First-principles data

compound & system & theory & remark & result \\
\hline
acid hydrolysis of the Si–N bond in the silicon nitride cluster model Si(NHSiH$_{3}$)$_{2}$F-NHSiH$_{3}$ by H$_{3}$O⁺ in aqueous solution & 3 additional explicit water molecules, 1 M etchant, associative mechanism & ωB97M-V/C-PCM//B3LYP-D4 & this method missed its lab check & Gibbs free energy change for forming the third intermediate (adduct) from the isolated reactants at 25 °C 2.6 kJ mol⁻¹; relative Gibbs energy of TS4 (Si-N bond breaking, 25 °C, separated reactants set to zero) 18.4 kJ mol⁻¹; Gibbs free energy of the product complex relative to the separated reactants at 25 °C -36.2 kJ mol⁻¹ \\
HF$_{2}$⁻ attack on a Ge(OH)$_{3}$-SnH$_{3}$ cluster representing GeSn with Ge–Sn bond rupture in aqueous medium & 3 additional explicit water molecules, 1 M etchant, associative mechanism & LC-ωPBE-D3(BJ)/SMD//B3LYP-D4 & this method missed its lab check & Gibbs free energy of intermediate 3 (bond cleaved, new group on the central atom) relative to the separated reactants at 25 °C 109.2 kJ mol⁻¹; G(TS4) − G(separated reactants) at 25 °C (TS4 involving 2 H transfers) 110.1 kJ mol⁻¹; Gibbs free energy of the product complex relative to the separated reactants at 25 °C 6.0 kJ mol⁻¹ \\
reaction of the silicon oxynitride model cluster Si(OSiH$_{3}$)$_{2}$(NH$_{2}$)-NHSiH$_{3}$ with aqueous F⁻ to break the Si–N bond & 3 additional explicit water molecules, 1 M etchant, associative mechanism & PBE0-D3(BJ)/SMD//B3LYP-D4 & this method missed its lab check & Gibbs free energy change for forming the third intermediate (adduct) from the isolated reactants at 25 °C 35.6 kJ mol⁻¹; ΔG of adduct intermediate IM4 with respect to the separate reactants at 25 °C 53.2 kJ mol⁻¹; relative free energy ΔG of the adduct IM5 at 25 °C (separated reactants taken as zero) 64.9 kJ mol⁻¹; Gibbs free energy of TS6 (Si-N bond cleavage) relative to the separated reactants at 25 °C 67.9 kJ mol⁻¹; Gibbs free energy of the product complex relative to the separated reactants at 25 °C 12.7 kJ mol⁻¹ \\
the aqueous cleavage of the Y-O bond of Y(OH)2(H2O)-OSi(OH)3 (a cluster model of a silicate of Y) by H2O2 (keeping its O-O bond) & 3 further explicit waters, etchant at 1 mol/L, a path on which the metal first binds the new group & PBE0-D3(BJ)/SMD//B3LYP-D4 & this method missed its lab check; includes the metal's uptake of water; the metal may hold too few waters; forms with a further bridge, which can be much lower, were left out & free energy of intermediate 3 with respect to the isolated reactants at 25 °C (bond not yet cleaved, metal bearing a new group other than water) -29.0 kJ mol⁻¹; relative Gibbs energy of TS4 (Y-O bond breaking, 25 °C, separated reactants set to zero) -9.8 kJ mol⁻¹; Gibbs free energy of the product complex relative to the separated reactants at 25 °C -33.0 kJ mol⁻¹ \\
the aqueous cleavage of the Si-O bond of SiF3-OAs(OH)2 (a cluster model of arsenic-doped oxide) by HF2⁻ & 3 further explicit waters, etchant at 1 mol/L, associative path & ωB97M-V/C-PCM//B3LYP-D4 & this method missed its lab check & Gibbs free energy change for forming the third intermediate (adduct) from the isolated reactants at 25 °C -27.2 kJ mol⁻¹; Gibbs energy of the fourth transition state relative to the separated reactants (Si-F forms and H transfer, 25 °C) -8.9 kJ/mol; ΔG of adduct intermediate IM4 with respect to the separate reactants at 25 °C -27.5 kJ mol⁻¹; relative free energy ΔG of the adduct IM5 at 25 °C (separated reactants taken as zero) -45.9 kJ mol⁻¹; Gibbs free energy of TS6 (Si-O bond cleavage) relative to the separated reactants at 25 °C -23.3 kJ mol⁻¹; Gibbs free energy of the product complex relative to the separated reactants at 25 °C -50.5 kJ mol⁻¹ \\
Ge(OH)$_{3}$-SiH$_{3}$ + H$_{2}$O$_{2}$ reaction in water (Ge–Si bond oxidation, cluster model of SiGe) & stepwise oxidation mechanism, 3 additional explicit waters, etchant concentration 1 mol/L & PBE0-D3(BJ)/SMD//B3LYP-D4 & this method missed its lab check & Gibbs energy of the third intermediate relative to the separated reactants (with the bond broken and nothing in its place, 25 °C) 33.2 kJ/mol; Gibbs energy of the fourth intermediate relative to the separated reactants (with the bond broken and nothing in its place, 25 °C) -12.6 kJ/mol; Gibbs energy of the fifth transition state relative to the separated reactants (Ge-O forms, O-O breaks and H transfer, 25 °C) 65.1 kJ/mol; Gibbs free energy of the product complex relative to the separated reactants at 25 °C -412.3 kJ mol⁻¹ \\
aqueous Si(NH$_{2}$)$_{3}$-N(CH$_{3}$)SiH$_{3}$ + HF + H$_{3}$O⁺ reaction (Si–N cleavage, SiCN cluster model) & extra explicit H2O: 3, etchant: 1 mol/L, preassociated, mechanism: associative & LC-ωPBE-D3(BJ)/SMD//B3LYP-D4 & this method missed its lab check & Gibbs free energy change for forming the third intermediate (adduct) from the isolated reactants at 25 °C -156.2 kJ mol⁻¹; ΔG of adduct intermediate IM4 with respect to the separate reactants at 25 °C -127.5 kJ mol⁻¹; ΔG(TS5) vs. separated reactants (H transfer, 25 °C) -124.5 kJ mol⁻¹; relative free energy ΔG of the adduct IM5 at 25 °C (separated reactants taken as zero) -132.6 kJ mol⁻¹; Gibbs free energy of TS6 (Si-N bond cleavage) relative to the separated reactants at 25 °C -110.7 kJ mol⁻¹; Gibbs free energy of the product complex relative to the separated reactants at 25 °C -207.4 kJ mol⁻¹ \\
water-induced Si–Si bond scission in the Si(OH)$_{3}$-SiH$_{3}$ cluster model of silicon in aqueous solution & associative mechanism, in pure water, 2 extra water molecules treated explicitly & PBE0-D3(BJ)/SMD//B3LYP-D4 & this method missed its lab check; a structure keeps a stray imaginary mode & Gibbs free energy of intermediate 3 (bond cleaved, new group on the central atom) relative to the separated reactants at 25 °C 81.7 kJ mol⁻¹ \\
HF-mediated Si–N bond breaking with H$_{3}$O⁺ participation in the Si(NH$_{2}$)F$_{2}$-N(SiH$_{3}$)$_{2}$ cluster model of SiN_x in aqueous media & extra explicit H2O: 3, etchant: 1 mol/L, preassociated, mechanism: associative & r²SCAN-D4/SMD//B3LYP-D4 & this method missed its lab check & Gibbs free energy change for forming the third intermediate (adduct) from the isolated reactants at 25 °C -81.0 kJ mol⁻¹; G(TS4) − G(separated reactants) for H transfer at 25 °C -66.5 kJ mol⁻¹; ΔG of adduct intermediate IM4 with respect to the separate reactants at 25 °C -75.4 kJ mol⁻¹; Gibbs free energy of the fifth transition state (Si–N bond cleavage) relative to the separated reactants at 25 °C -50.9 kJ mol⁻¹; Gibbs free energy of the product complex relative to the separated reactants at 25 °C -77.2 kJ mol⁻¹ \\
reaction of the silicon oxynitride model cluster Si(OSiH$_{3}$)$_{2}$(OH)-NHSiH$_{3}$ with aqueous F⁻ to break the Si–N bond & 3 additional explicit water molecules, 1 M etchant, associative mechanism & r²SCAN-D4/SMD//B3LYP-D4 & this method missed its lab check & Gibbs free energy change for forming the third intermediate (adduct) from the isolated reactants at 25 °C 33.7 kJ mol⁻¹; Gibbs free energy of the product complex relative to the separated reactants at 25 °C -1.1 kJ mol⁻¹ \\
aqueous cleavage of the Ge-O bond of Ge(OH)3-OSiH3 (a cluster model of SiGe's oxide) by two HF & extra explicit H2O: 3, etchant: 1 mol/L, preassociated, mechanism: associative & PBE0-D3(BJ)/SMD//B3LYP-D4 & this method missed its lab check & Gibbs free energy change for forming the third intermediate (adduct) from the isolated reactants at 25 °C 26.2 kJ mol⁻¹; G(TS4) − G(separated reactants) for H transfer at 25 °C 38.4 kJ mol⁻¹; ΔG of adduct intermediate IM4 with respect to the separate reactants at 25 °C 31.7 kJ mol⁻¹; Gibbs free energy of the fifth transition state (Ge–O bond cleavage) relative to the separated reactants at 25 °C 38.4 kJ mol⁻¹; Gibbs free energy of the product complex relative to the separated reactants at 25 °C 8.0 kJ mol⁻¹ \\
aqueous-phase Si–N bond breaking by HF in silicon nitride modeled by the Si(NH$_{2}$)$_{3}$-N(SiH$_{3}$)$_{2}$ cluster & 3 additional explicit water molecules, 1 M etchant, associative mechanism & ωB97M-V/SMD//B3LYP-D4 & this method missed its lab check & Gibbs free energy change for forming the third intermediate (adduct) from the isolated reactants at 25 °C -50.8 kJ mol⁻¹; G(TS4) − G(separated reactants) at 25 °C (TS4 involving 2 H transfers) 19.5 kJ mol⁻¹; ΔG of adduct intermediate IM4 with respect to the separate reactants at 25 °C 8.3 kJ mol⁻¹; Gibbs free energy of the product complex relative to the separated reactants at 25 °C -71.6 kJ mol⁻¹ \\
acid hydrolysis of the Si–N bond in the silicon nitride cluster model Si(NH$_{2}$)$_{2}$(OH)-N(SiH$_{3}$)$_{2}$ by H$_{3}$O⁺ in aqueous solution & 3 additional explicit water molecules, 1 M etchant, associative mechanism & PBE0-D3(BJ)/SMD//B3LYP-D4 & this method missed its lab check & Gibbs free energy change for forming the third intermediate (adduct) from the isolated reactants at 25 °C -30.1 kJ mol⁻¹; G(TS4) − G(separated reactants) at 25 °C (TS4 involving 3 H transfers) 5.4 kJ mol⁻¹; ΔG of adduct intermediate IM4 with respect to the separate reactants at 25 °C -38.6 kJ mol⁻¹; Gibbs free energy of the fifth transition state (Si–N bond cleavage) relative to the separated reactants at 25 °C -26.7 kJ mol⁻¹; Gibbs free energy of the product complex relative to the separated reactants at 25 °C -93.8 kJ mol⁻¹ \\
HF-induced Si–O scission of Si(NH$_{2}$)(OH)$_{2}$-OSiH$_{3}$ (SiON cluster model) in water & 3 additional explicit water molecules, 1 M etchant, associative mechanism & r²SCAN-D4/SMD//B3LYP-D4 & this method missed its lab check & Gibbs free energy change for forming the third intermediate (adduct) from the isolated reactants at 25 °C 14.0 kJ mol⁻¹; relative Gibbs energy of TS4 (Si-O bond breaking, 25 °C, separated reactants set to zero) 18.1 kJ mol⁻¹; Gibbs free energy of the product complex relative to the separated reactants at 25 °C -32.7 kJ mol⁻¹ \\
aqueous cleavage of the Si-O bond of SiF3-OAs(OH)2 (a cluster model of arsenic-doped oxide) by HF with H3O⁺ & extra explicit H2O: 3, etchant: 1 mol/L, preassociated, mechanism: associative & r²SCAN-D4/SMD//B3LYP-D4 & this method missed its lab check & Gibbs free energy change for forming the third intermediate (adduct) from the isolated reactants at 25 °C 6.5 kJ mol⁻¹; relative Gibbs energy of TS4 (Si-O bond breaking, 25 °C, separated reactants set to zero) 18.3 kJ mol⁻¹; Gibbs free energy of the product complex relative to the separated reactants at 25 °C 0.6 kJ mol⁻¹ \\
the aqueous cleavage of the Ga-O bond of Ga(OH)2(H2O)-OSi(OH)3 (a cluster model of a silicate of Ga) by HF2⁻ & 3 further explicit waters, etchant at 1 mol/L, a path on which the metal first binds the new group & PBE0-D3(BJ)/SMD//B3LYP-D4 & this method missed its lab check; includes the metal's uptake of water; the metal may hold too few waters; forms with a further bridge, which can be much lower, were left out & free energy of intermediate 3 with respect to the isolated reactants at 25 °C (bond not yet cleaved, metal bearing a new group other than water) -28.6 kJ mol⁻¹; relative Gibbs energy of TS4 (Ga-O bond breaking, 25 °C, separated reactants set to zero) -26.2 kJ mol⁻¹; Gibbs free energy of the product complex relative to the separated reactants at 25 °C -34.9 kJ mol⁻¹ \\
the aqueous cleavage of the Si-O bond of Si(OSiH3)3-OH (a cluster model of SiO2) by NH3 & 3 further explicit waters, etchant at 1 mol/L, associative path & ωB97M-V/SMD//B3LYP-D4 & this method missed its lab check & Gibbs free energy change for forming the third intermediate (adduct) from the isolated reactants at 25 °C 76.1 kJ mol⁻¹; relative Gibbs energy of TS4 (Si-O bond breaking, 25 °C, separated reactants set to zero) 81.5 kJ mol⁻¹ \\
In–P oxidation reaction between HO$_{2}$⁻ and the In(OH)$_{2}$(H$_{2}$O)–PH$_{2}$ molecular cluster model of InP in aqueous solution & stepwise oxidation mechanism, 3 additional explicit waters, etchant concentration 1 mol/L & r²SCAN-D4/SMD//B3LYP-D4 & this method missed its lab check; includes the metal's uptake of water; the metal may hold too few waters & Gibbs energy of the third intermediate relative to the separated reactants (with the bond whole and a new group other than water on the metal after the oxidant has split, 25 °C) -325.3 kJ/mol; relative Gibbs energy of TS4 (In-P bond breaking, 25 °C, separated reactants set to zero) -313.5 kJ mol⁻¹; Gibbs free energy of the product complex relative to the separated reactants at 25 °C -337.1 kJ mol⁻¹ \\
aqueous cleavage of the B-N bond of B(NH2)(OH)-NHB(NH2)2 (a cluster model of boron nitride) by acid hydrolysis with H3O⁺ & 3 additional explicit water molecules, 1 M etchant, associative mechanism & r²SCAN-D4/SMD//B3LYP-D4 & this method missed its lab check & Gibbs free energy change for forming the third intermediate (adduct) from the isolated reactants at 25 °C -49.6 kJ mol⁻¹; relative Gibbs energy of TS4 (B-N bond breaking, 25 °C, separated reactants set to zero) -15.7 kJ mol⁻¹; Gibbs free energy of the product complex relative to the separated reactants at 25 °C -39.0 kJ mol⁻¹ \\
HF-facilitated splitting of the Si–N linkage of Si(NH$_{2}$)$_{3}$-N(SiH$_{3}$)$_{2}$ (a molecular model of silicon nitride) by water in aqueous media & 3 additional explicit water molecules, 1 M etchant, associative mechanism & ωB97M-V/SMD//B3LYP-D4 & this method missed its lab check & Gibbs free energy change for forming the third intermediate (adduct) from the isolated reactants at 25 °C -64.5 kJ mol⁻¹; Gibbs energy change from the isolated reactants to the fourth transition state (silicon–oxygen bond formation) at 25 °C 12.1 kJ mol⁻¹; ΔG of adduct intermediate IM4 with respect to the separate reactants at 25 °C -7.0 kJ mol⁻¹; Gibbs free energy change from the isolated reactants to the fifth transition state, which involves 2 hydrogen transfers, at 25 °C 2.4 kJ mol⁻¹; relative free energy ΔG of the adduct IM5 at 25 °C (separated reactants taken as zero) -75.9 kJ mol⁻¹; Gibbs energy of the sixth transition state relative to the separated reactants (2 H transfers, 25 °C) 15.8 kJ/mol \\
H$_{3}$PO$_{4}$-facilitated splitting of the Si–N linkage of Si(NHSiH$_{3}$)F$_{2}$-NHSiH$_{3}$ (a molecular model of silicon nitride) by water in aqueous media & 3 additional explicit water molecules, 1 M etchant, associative mechanism & r²SCAN-D4/SMD//B3LYP-D4 & this method missed its lab check & Gibbs free energy change for forming the third intermediate (adduct) from the isolated reactants at 25 °C 7.6 kJ mol⁻¹; Gibbs energy change from the isolated reactants to the fourth transition state (silicon–oxygen bond formation) at 25 °C 28.0 kJ mol⁻¹; ΔG of adduct intermediate IM4 with respect to the separate reactants at 25 °C -25.0 kJ mol⁻¹; relative free energy ΔG of the adduct IM5 at 25 °C (separated reactants taken as zero) -36.2 kJ mol⁻¹; Gibbs energy of the sixth transition state relative to the separated reactants (Si-O breaks and 3 H transfers, 25 °C) 24.2 kJ/mol; G$_{rel}$ of intermediate 6 (adduct, 25 °C, zero at isolated reactants) 1.6 kJ mol⁻¹ \\
aqueous-phase Si–N bond breaking by HF in silicon nitride modeled by the Si(NH$_{2}$)$_{2}$F-NHSiH$_{3}$ cluster & 4 additional explicit water molecules, 1 M etchant, associative mechanism & ωB97M-V/SMD//B3LYP-D4 & this method missed its lab check & Gibbs free energy change for forming the third intermediate (adduct) from the isolated reactants at 25 °C -80.1 kJ mol⁻¹; ΔG of adduct intermediate IM4 with respect to the separate reactants at 25 °C -39.0 kJ mol⁻¹; relative free energy ΔG of the adduct IM5 at 25 °C (separated reactants taken as zero) -43.6 kJ mol⁻¹; Gibbs free energy of TS6 (Si-N bond cleavage) relative to the separated reactants at 25 °C -36.1 kJ mol⁻¹; Gibbs free energy of the product complex relative to the separated reactants at 25 °C -73.5 kJ mol⁻¹ \\